When SiAs₂ (space group I4̄) is calculated with r2SCAN+rVV10, the density is 4.47 g/cm³, the cohesive energy is 3.62 eV/atom and the states at Fermi level is 0.223 per eV per atom. In the lab, SiAs2 (Pbam) shows a density of 4.3 g/cm³.